{"formula": "wurtzite ZnO", "sg": "P63mc", "case": "Si on Zn's site next to a vacancy of Zn, charge +1, spin 1/2, about C1 symmetry, nucleus: O with 3 Zn at 2.00 to 2.01 Å, with the most spin", "xc": "PBEsol on HSE06 geometries", "¹⁷O isotropic hyperfine coupling constant [MHz]": -17.6, "axial component of the ¹⁷O hyperfine tensor, (A∥ − A_iso)/2 [MHz]": -60.1, "nuclear quadrupole coupling constant of ¹⁷O [MHz]": -3.40, "local spin population from Voronoi analysis [electrons]": 0.421}
{"formula": "theta-aluminum oxide", "sg": "C2/m, #12", "case": "H interstitial defect, charge 0, spin 1/2, about Cs symmetry, nucleus: O with 1 H at 1.52 Å and 3 Al at 1.78 to 1.92 Å, 1.52 Å from the atom with the most spin", "xc": "hybrid DFT (HSE06)", "remark": "this charge is never the stable one", "¹⁷O isotropic hyperfine coupling constant [MHz]": -137, "axial component of the ¹⁷O hyperfine tensor, (A∥ − A_iso)/2 [MHz]": -31.7, "nuclear quadrupole coupling constant of ¹⁷O [MHz]": -0.55, "asymmetry parameter η": 0.51, "local spin population from Voronoi analysis [electrons]": 0.191, "spin-up minus spin-down s occupation in the atom's PAW sphere [electrons]": 0.016}
{"formula": "monoclinic gallium(III) oxide", "case": "native Ga interstitial, charge +2, spin 1/2, about Cs symmetry, nucleus: O with 3 Ga at 1.84 to 1.94 Å, 4.53 Å from the atom with the most spin, mean of 2 alike", "xc": "PBEsol on HSE06 geometries", "remark": "this charge is never the stable one", "¹⁷O isotropic hyperfine coupling constant [MHz]": -8.25, "axial component of the ¹⁷O hyperfine tensor, (A∥ − A_iso)/2 [MHz]": -0.28, "nuclear quadrupole coupling constant of ¹⁷O [MHz]": 5.23, "local spin population from Voronoi analysis [electrons]": 0.003}
{"formula": "m-hafnia", "case": "Ni interstitial defect, charge +3, spin 1/2, about C1 symmetry, nucleus: O with 4 Hf at 2.15 to 2.27 Å, 2.62 Å from the atom with the most spin", "xc": "PBEsol on HSE06 geometries", "¹⁷O isotropic hyperfine coupling constant [MHz]": -13.3, "axial component of the ¹⁷O hyperfine tensor, (A∥ − A_iso)/2 [MHz]": -12.2, "nuclear quadrupole coupling constant of ¹⁷O [MHz]": -2.17, "local spin population from Voronoi analysis [electrons]": 0.076}
{"formula": "c-indium(III) oxide", "case": "F–Mg defect pair (F_O–Mg_In), charge +1, spin 1/2, on the In site with 6 O at a mean 2.18 Å, about C1 symmetry, nucleus: O with 2 In at 2.19 to 2.29 Å and 1 Mg at 2.22 Å, with the most spin", "xc": "r2SCAN on HSE06 geometries", "remark": "in a test radical the isotropic part was over 25% off the all-electron value", "¹⁷O isotropic hyperfine coupling constant [MHz]": -82.2, "axial component of the ¹⁷O hyperfine tensor, (A∥ − A_iso)/2 [MHz]": -103}
{"formula": "α-quartz silica", "sg": "P3221, #154", "case": "substitutional vanadium on the Si site, charge 0, spin 1/2, about C2 symmetry, nucleus: O with 2 Si at 1.61 Å, 3.99 Å from the atom with the most spin, mean of 2 alike", "xc": "PBEsol on HSE06 geometries", "¹⁷O isotropic hyperfine coupling constant [MHz]": -0.63, "axial component of the ¹⁷O hyperfine tensor, (A∥ − A_iso)/2 [MHz]": -0.19, "nuclear quadrupole coupling constant of ¹⁷O [MHz]": -4.99, "local spin population from Voronoi analysis [electrons]": 0.000}
{"formula": "anatase titanium dioxide", "case": "substitutional Fe on the Ti site, charge +2, spin 2, about Cs symmetry, nucleus: O with 1 Fe at 1.83 Å and 2 Ti at 2.04 to 2.06 Å, 1.83 Å from the atom with the most spin, mean of 2 alike", "xc": "r2SCAN on HSE06 geometries", "remark": "a lower, rearranged state exists; in a test radical the isotropic part was over 25% off the all-electron value", "¹⁷O isotropic hyperfine coupling constant [MHz]": -9.42, "axial component of the ¹⁷O hyperfine tensor, (A∥ − A_iso)/2 [MHz]": -6.53}
{"formula": "monoclinic ZrO2", "sg": "P21/c", "case": "Ti on Zr's site, charge +2, spin 1, about C1 symmetry, nucleus: O with 1 Ti at 1.89 Å and 2 Zr at 2.21 to 2.41 Å, 2.54 Å from the atom with the most spin", "xc": "hybrid DFT (HSE06)", "remark": "a lower, rearranged state exists", "¹⁷O isotropic hyperfine coupling constant [MHz]": -25.4, "axial component of the ¹⁷O hyperfine tensor, (A∥ − A_iso)/2 [MHz]": -12.4, "nuclear quadrupole coupling constant of ¹⁷O [MHz]": -2.69, "asymmetry parameter η": 0.82, "local spin population from Voronoi analysis [electrons]": 0.285, "spin-up minus spin-down s occupation in the atom's PAW sphere [electrons]": 0.008}